molecular N2 interstitial defect in amorphous GaZnO (Ga/Zn = 1/1), adjacent to a void, where the charge 0 state is an N2 molecule with one N bound to Zn (2.33 Å) and one bound to no metal, Fermi energy at the conduction band edge, relative to gaseous N2 | DD-PBE0 (remark: a learned potential made the glass; not checked against measurements; without dispersion; one site in one model) | defect formation energy E^f[X^q] for q = 0 1.12 eV
Si(100)-(2×1) surface with every surface dimer terminated by one Cl per atom, etch step (*Si)2(*SiCl)SiCl + Cl(g) → (*Si)(*SiCl)SiCl2 + *Si• (Cl• breaking the Si-Si back bond; biaxially strained by -2%), surface area of 1.14 nm² per cell | r2SCAN+rVV10 (remark: its electronic state is in doubt; without the halogen atom's spin-orbit coupling) | reaction ZPE change, ΔZPE_rxn (product minus separated reactants) 0.02 eV
tetragonal Ru2Al3 [I4/mmm, tetragonal], unsupported Ø 0.44 nm nanowire with [110] axial orientation, made, periodic Al3Ru2 cell of 5 atoms, current parallel to the wire, at 300 K | PBEsol on rescaled r2SCAN geometries (remark: not checked against measurements; functionals differ widely on its moments; its moments gain little, and may vanish with more k-points) | Sharvin conductance at a Fermi-level offset of -0.2 eV 2.57 G₀ | Sharvin conductance at a Fermi-level offset of -0.1 eV 1.37 G₀ | Sharvin conductance at a Fermi-level offset of +0.1 eV 1.69 G₀ | Sharvin conductance at a Fermi-level offset of +0.2 eV 1.05 G₀
orthorhombic HfO2 [Pca21, orthorhombic], strontium substituting for hafnium (SrHf), spin-polarized, total moment 0 μB at charge state 0 and 1 μB at charge state -1 | HSE06 hybrid DFT (remark: a lower electronic state was found; one charge is never the lowest (negative U); from an extrapolated curve; such values missed their lab check) | Franck–Condon energy E_FC in final charge state -1, from the ground-state geometry of initial charge state 0 4.38 eV | Huang–Rhys factor S for relaxation in charge state -1 from the geometry of charge state 0 170
α-quartz SiO2 [P3221, trigonal], phosphorus–carbon defect pair (PSi–CO), energetically preferred configuration in each charge state | r2SCAN meta-GGA (remark: not checked against measurements) | (1+/0) defect level above the top of the valence band 2.37 eV | pressure dependence of the (+1/0) level above E_V, d(E_T − E_V)/dP 9 meV/GPa | pressure coefficient of E_C − ε(+1/0) 84 meV/GPa
O interstitial in amorphous In-Ga-Zn-O (In:Ga:Zn = 2:1:3) | r2SCAN meta-GGA (remark: a learned potential made the glass; not checked against measurements; it may sooner change its charge at most sites; a lower hop is often missed) | standard deviation over sites of the lowest single-hop barrier (charge 0, the O-O bond passes to another pair of O) 0.17 eV
trigonal Nb2N [P-31m, trigonal], vacancy-assisted chromium migration, on the Nb sublattice, in a pair with one Nb vacancy | r2SCAN meta-GGA | net Bader charge of the Cr atom in the transition state 0.51 e | transition-state chromium magnetic moment 1.52 μB | defect relaxation volume in the saddle-point configuration -6.8 Å^3 | shortest Cr-N interatomic distance at the saddle point 2.03 Å | shortest Cr-Nb interatomic distance at the saddle point 2.50 Å
rutile GeO2, molybdenum substituting for germanium (MoGe), charge 0, spin 1, about D2h symmetry, nucleus: O with 3 Ge at 1.88 to 1.91 Å, 3.93 Å from the atom with the most spin, mean of 8 alike | r2SCAN on HSE06 geometries (remark: in a test radical the isotropic part was over 25% off the all-electron value) | isotropic hyperfine parameter a for ¹⁷O -1.18 MHz | ¹⁷O anisotropic hfi parameter (A∥ − a)/2 -0.22 MHz
reaction Cu(hfac)(cod)(g) + 5/2 H2(g) + 4 O2(g) → Cu(s) + cod(g) + 5 CO2(g) + 6 HF(g), cod: 1,5-cyclooctadiene, hfac: hexafluoroacetylacetonate | optB88-vdW//rev-vdW-DF2 (remark: this method missed its lab check, putting depositions too far uphill) | electronic energy change of the reaction, ΔE -19.16 eV | free energy change of the reaction at 200 °C, 1 bar of each gas -22.23 eV | free energy change of the reaction at 300 °C, 1 bar of each gas -22.92 eV | free energy change of the reaction at 400 °C, 1 bar of each gas -23.60 eV
V_O with added N near the a-Al2O3/a-InGaZnO4 interface, in the amorphous Al2O3, 0.6 Å away from interface 1 | r2SCAN meta-GGA (remark: one site in one model; a lower structure may be missing; the passivant doesn't stay bonded at the defect; includes a wider rearrangement of the stack; an unsure charge correction; its depth differs with its charge; not checked against measurements) | binding energy of N relative to a free N atom (positive if bound), Fermi level at the VBM of amorphous InGaZnO4 4.61 eV | energy released on binding a free N atom, with the Fermi level at mid-gap of amorphous InGaZnO4 2.34 eV
zinc-blende GaP [F-43m], Ca on Ga's site | r2SCAN with HSE06 band edges (remark: a further charge may be stable; this method missed its lab check) | max. stable charge state q 0.00 e | lowest stable net charge -1 e
Cl transfer to the surface (SiH2Cl2* → SiH2Cl* + Cl*) on the Si-terminated NbSi2(10-12) slab with a preadsorbed Nb layer of 16.9 atoms nm⁻², in-plane cell area 1.53 nm² | rev-vdW-DF2 (remark: this method missed its lab check on clean surfaces' barriers; the surface itself rearranges; an adsorbed state may be short-lived; it may split as it lands; the layer has a lower arrangement that the search missed; the layer is metastable; further bonds break past the saddle) | transition-state energy relative to the adsorbed reactant 0.01 eV
orthorhombic TiSi2 [Fddd, orthorhombic], randomly distributed substitutional Nb on Ti sites, mean over directions with stationary atoms, defect-to-lattice-site ratio 11.9:100, or 36% of the titanium positions | r2SCAN + Kubo-Greenwood on PBEsol geometries (remark: the extrapolation to zero broadening is over 20% unsure) | ρ_res 20.6 μΩ cm | residual resistivity per unit defect concentration 1.7 μΩ cm per % of sites
amorphous Ga-Zn oxide (Ga:Zn = 2:1), O atom (neighbours Ga at 1.80 Å (which has 3 O), Zn at 1.98 Å (5 O), Zn at 1.98 Å (5 O); 2.04 Å from the defect) at an O vacancy with one H 3.6 Å away (charge 0; as H on metal; the missing O was bonded to 2 Ga and 1 Zn; the metals nearest to the vacant site are Ga at 1.6 Å, Ga at 1.8 Å, Zn at 2.1 Å, Ga at 3.2 Å and Ga at 3.3 Å) | LAK on r2SCAN geometries (remark: not checked against measurements; a learned potential made the glass; this form is never the stable one in HSE06) | A_iso(¹⁷O) -28.9 MHz | principal ¹⁷O HFCC (smallest in magnitude) -15.6 MHz | ¹⁷O hyperfine tensor eigenvalue of second-largest magnitude -15.9 MHz | ¹⁷O hyperfine coupling A_zz (largest-magnitude principal value) -55.1 MHz
GaN, nitrogen–iron defect pair (N(i)–Fe(Ga)), energetically preferred configuration in each charge state | r2SCAN meta-GGA (remark: not checked against measurements) | P_min (q = 0), lowest principal value of the elastic dipole tensor P_ij (P > 0 for expansion) 6.8 eV | intermediate eigenvalue of the elastic dipole tensor in charge state 0 (positive for lattice expansion) 10.9 eV | elastic dipole tensor, max. principal value (q = 0, > 0 for expansion) 20.4 eV
cubic ordered Mg0.125Zn0.875Se [F-43m, cubic], iridium substituting for magnesium (IrMg), ordered phase of the alloy | r2SCAN meta-GGA (remark: this charge state isn't settled) | nearest-neighbour Ir–Se distance, charge state +1 2.41 Å | Ir displacement from the ideal lattice site, charge state +1 0.03 Å
decomposition of SiH3CH3* to CH3* + SiH3* on Cl-covered Ni/Si-terminated NiSi(111) at 6.9 Cl/nm², in-plane cell area 1.16 nm² | RPBE//rev-vdW-DF2 (remark: the barrier may be too high, as the path starts above the reactants' lowest state; the saddle has no imaginary mode on a rigid slab; the layer rearranges into a higher form than its reference, and a lower one may exist; the clean surface was searched harder than the layer; it binds differently on the clean surface) | transition-state destabilisation relative to the clean surface, both energies referenced to the gas (positive = less stable) 1.30 eV
a-InGaZnO (In:Ga:Zn = 3:1:1), In atom (bonded to 6 O at 2.14 to 2.26 Å), quenched structure 6, no defects | HSE06 on r2SCAN geometries (remark: such values missed their lab check, which had only other elements; a learned potential made the glass; the sign means little, as η is near 1) | ¹¹⁵In nuclear quadrupole coupling constant (C_Q) -193 MHz
pristine Mo(110), ordered monolayer of the carboxylic acid C8H8O2 (R-COOH → RCOO* + ½ H2, R = benzyl) | BEEF-vdW on rev-vdW-DF2 geometries (remark: this kind of calculation missed its lab check; at one density or more, a carboxylate has bent over, and binds through its carbon too) | grafting density giving the lowest per-molecule energy (of 3.58, 4.09 and 4.77) 4.09 molecules/nm²
the aqueous cleavage of the Ge-O bond of Ge(OH)3-OGe(OH)3 (a cluster model of GeO2) by water, 2 further explicit waters, in pure water, an alternative to the lowest path found, associative path | PBE0-D3(BJ)/SMD//B3LYP-D4 (remark: this method missed its lab check) | overall free-energy barrier ΔG‡ (25 °C, largest climb from the reactants or any earlier minimum) 54.5 kJ/mol
interstitial Ge defect in the near-interface region of a HfO2/SiO2/Si0.75Ge0.25(001) stack with the Si0.75Ge0.25 strained to match Si, 1.4 Å into the amorphous SiO2 from interface 4, the lower (001) face of Si0.75Ge0.25 against SiO2, bonded to 3 O at charge +2, bonded to 1 H + 1 O + 2 Si at charge 0 | HSE06 hybrid DFT (remark: one site in one model; one charge is only metastable; the defect moves or rebonds away from this site; not converged with the cell's size; this method missed its lab check; includes rebonding) | offset ΔQ of the potential energy minima in the configuration coordinate diagram, +2/0 51.3 amu^½ Å
clean a-Al2O3 surface, etch step *OH + *OH → *O + H2O(g) (H2O forming from OH and a neighbouring OH; once the site has reacted with 2 HCl), initial bond lengths at the reacting O: O–H 0.97, O–Al 1.85, 1.88 and 2.40 Å, cleaved bond 0.97 Å, 1.11 nm² supercell | transition-state theory on rev-vdW-DF2//r2SCAN+rVV10 (remark: not checked against measurements; one patch of a glass that a learned potential made; the initial surface may have a lower form; the products lie above the transition state) | base-10 logarithm of the rate constant k (s⁻¹) for crossing the activation barrier at 25 °C -10.9 | base-10 logarithm of the rate constant k (s⁻¹) for crossing the activation barrier at 250 °C -0.5 | base-10 logarithm of the rate constant k (s⁻¹) for crossing the activation barrier at 600 °C 5.0
a-Si3N4 slab carrying 4.3 F and 4.3 NH per nm² of surface, etch step ClF3(g) → ClF2 (on a further N) + F (on the site's own Si), with none of the surface's bonds parted (the first reaction of ClF3 near the Si-N back bond of (*N)SiF3; once the site has reacted with 2 HF), initial Si coordination: F at 1.57, F at 1.58, F at 1.58, N at 1.67 Å, lateral cell area 1.16 nm² | RPBE//r2SCAN+rVV10 (remark: r2SCAN+rVV10 missed its lab check on barriers; another bond may react more easily; its edge-sharing tetrahedra may be unusually reactive; one patch of a glass that a learned potential made; one site of one small amorphous model; the product is barely a minimum; the surface is metastable, as it has a lower form) | reverse activation barrier 0.01 eV
GaAs, gallium–carbon defect pair (GaAs–CAs), energetically preferred configuration in each charge state | HSEsol (remark: the spin is unsure) | Ω_rel at q = 0 -18.3 Å^3 | minimum dE_f/dε over defect orientations for biaxial tensile strain in the (001) plane, charge state 0 74 meV/% | largest (most positive or least negative) strain derivative of the formation energy among defect orientations, (001) biaxial tension, q = 0 132 meV/% | rate of change of the formation energy with uniaxial-stress tensile strain along [110], q = 0, lowest value over orientations 2 meV/% | dE_f/dε for uniaxial stress ∥ [110] (ε > 0 in tension, q = 0, max. over orientations) 89 meV/%
H_i in the interface region of HfO2 on In-terminated InP(001), 4.3 Å into the amorphous HfO2 from interface 1, the upper cation-terminated (001) face of InP against HfO2, bonded to 1 O at charge +1, bonded to 3 Hf at charge -1, Fermi level at the VBM of InP, against H2 molecules | HSE06 hybrid DFT (remark: one site in one model; its depth differs with its charge; not checked against measurements) | E^f (q = -1) 2.46 eV
a Ga vacancy near the interface of SiO2 on GaN(1-100), 1.5 Å into the GaN from interface 2, at a site bonded to 4 N | HSE06 hybrid DFT (remark: one site in one model; not converged with the cell's size; this method missed its lab check) | (-2/-3) charge transition level above the VBM of GaN 2.67 eV | (-2/-3) charge transition level below the CBM of GaN 0.54 eV | Fermi level above the amorphous SiO2 VBM at which charge states -2 and -3 have equal formation energy 3.94 eV | separation between the amorphous SiO2 conduction-band edge and the -2/-3 trap level, E_C − E_t 3.53 eV
cubic ordered ZnSe0.25S0.75 [P-43m, cubic], sodium interstitial (Na(i)), ordered phase of the alloy | r2SCAN with HSE06 band edges + a hydrogenic model with r2SCAN's band mass (remark: a lower state may be missing; the host's gap may be too narrow) | (1+/0) defect level above the top of the valence band 3.00 eV | (1+/0) defect level below the bottom of the conduction band 0.03 eV
N2H4 coadsorbed with EtCp on Ir(211) (EtCp preadsorbed at 1.6 nm⁻²), in-plane cell area 1.82 nm² | r2SCAN+rVV10//rev-vdW-DF2 (remark: the same calculation in rev-vdW-DF2 missed its lab check on clean surfaces; the clean surface's cell may differ in width) | adsorption energy difference from the bare surface (positive if weaker) 0.46 eV
clean MgO(100) surface, F atom (in C4F5; bonded to C; F-C 1.31 Å; one of 2 alike) of reacted hexafluorobutadiene (split into C4F5 (on Mg and O) and F (on Mg)), coverage = 0.71/nm2 | HSE06 ΔSCF on r2SCAN+rVV10 geometries (remark: not checked against measurements; other products may be lower) | E_B(F 1s) minus E_B of F bonded to C in gaseous C4F6 (F–C 1.31 Å) -1.62 eV
V_N + 2F defect close to the Si2N2O/Si(001) interface, 0.2 angstroms inside the silicon from interface 1 | TASK (remark: one site in one model; one charge is only metastable; includes a wider rearrangement of the stack; the same calculation in HSE06 missed its lab check) | (+1/0) charge transition level above the Si VBM 1.07 eV
CH2CHCCH* → CHCHCCH* + H* on the Al-terminated NiAl(100) surface | RPBE//rev-vdW-DF2 (remark: not checked against measurements) | reaction energy with each species adsorbed separately 0.08 eV
amorphous Ga-Zn-O with Ga:Zn = 1:2, O atom (bonded to 4 Zn; 2.13 Å from the defect) at an O vacancy with one H 3.9 Å away (charge -1; as H on metal; the missing O was bonded to 4 Zn; the metals nearest to the vacant site are Zn at 1.6 Å, Zn at 1.8 Å, Zn at 1.9 Å, Zn at 2.1 Å and Zn at 2.9 Å) | LAK on r2SCAN geometries (remark: such values missed their lab check; a learned potential made the glass; it may ionize in a larger cell; metals trap two of the electrons, and in HSE06 such forms are almost never as stable as charge +1) | C_Q(¹⁷O) 0.36 MHz